Simulation summary

monoclinic ZrO2, substitutional Hf on the Zr site / DFT-HSE06 / closest hafnium–oxygen distance, charge state 0 2.06 angstrom / displacement of Hf from the lattice site in charge state 0 0.01 angstrom